Compound & Space group & System & expt. & Method & Remark & Result \\
\hline
Pd$_{3}$NiGe$_{4}$ & No. 6 & Sn at the Ge position (next to 2 Ge, 2 Ni and 4 Pd), on 1 of 16 sublattice sites & - & DFT-HSE06 & doubtful: it includes the strain energy of another functional's geometry & substitution energy 0.08 eV \\
Hf$_{3}$Zr$_{3}$ZnBi$_{2}$ & No. 157 & neutral Hf-on-Bi antisite defect, 27-atom supercell, elemental reference states & - & DFT-PBEsol & - & formation energy 2.54 eV \\
thortveitite-type In2Ge2O7 & C2/m & P substituting for Ge, 1 in 8 & undoped In2Ge2O7 (C2/m): band gap = 4.43 eV & TM & - & calculated widest gap near the Fermi level 2.216 eV; calculated gap between filled and empty levels 0.000 eV \\
RuCuAl$_{4}$ & No. 123 & (101) facet, film thickness 6.7 Å & - & DFT (LDA) & doubtful: it includes the strain energy of another functional's geometry & surface energy 1.41 J/m2 \\
ordered Mg$_{0.5}$Cd$_{0.5}$Se$_{0.75}$Te$_{0.25}$ & No. 5 & Cl at the Se position (site 2 of 2), on 1 of 12 sublattice sites & - & DFT-HSE06 & - & calculated widest gap near the Fermi level 2.157 eV; calculated gap between filled and empty levels 0.000 eV \\
MoP & No. 156 & Br at the P position, on 1 of 18 sublattice sites & - & DFT-HSE06 & - & density of states within about 0.4 eV of the Fermi level 0.292 states/eV per atom \\
KInGe$_{2}$O$_{6}$ & No. 15 & (001) facet, film thickness 8.2 Å & - & DFT (LDA) & - & electron affinity 5.19 eV \\
TlInF3 & I4/mmm & (100) surface, 6.5 Å film & - & vdW-DF2 & - & ionization potential 5.51 eV \\
AuAg4Al & Cmmm & (010) surface, 6.3 Å film & - & DFT-HSE06 & doubtful: the k-mesh, or the interpolation on it, may be too coarse & density of states within about 0.2 eV of the Fermi level 0.334 states/eV per atom \\
KBr3 & R-3m & neutral Br vacancy (2-fold site), 32-atom cell, Br-rich & - & DFT-PBEsol & - & formation energy 1.52 eV \\
RbPdF6 & - & (11-20) film, about 8 Å thick (on the ordered crystal's own axes) & - & DFT-PBEsol & - & work function 8.68 eV \\
SrWO$_{4}$ & No. 36 & (010) facet, film thickness 14.5 Å & - & optB88-vdW & - & ionization potential 7.07 eV \\
alpha-WO$_{3}$ & No. 129 & Er at the W position, 12.5% Er-doped & - & DD-r2SCANH & doubtful & net spin moment of the cell 5.5 μB; largest spin moment on one atom 3.403 μB \\
FePt4Pd4 & I4/mmm & - & - & SevenNet-0 (machine-learned potential) & - & shear modulus (Hill average) 44.54 GPa; Young's modulus (Hill average) 122.7 GPa; elastic constant C11 253.0 GPa; elastic constant C12 98.09 GPa; elastic constant C13 150.6 GPa; elastic constant C33 192.1 GPa \\
Mg$_{2}$Sc$_{6}$CO & No. 225 & - & - & DFT-PBEsol & - & density of states within about 0.4 eV of the Fermi level 0.939 states/eV per atom \\
Au$_{2}$In & - & (101)-oriented film, thickness ≈ 9 Å, Sn substituted for the outermost In & - & DFT-r2SCAN & - & work function 4.58 eV \\